Compound  Symmetry  Method  Result
orthorhombic SrCu5Ge3  Cmcm  r2SCAN  density ρ 7.01 g cm⁻³; formation energy with respect to competing phases 42 meV per atom; crystal binding energy relative to isolated atoms 3.85 eV/atom; N(E_F) 0.38 per eV per atom
orthorhombic AuTe2Br  Cmcm  r2SCAN+D4  ΔH_f -0.12 eV/atom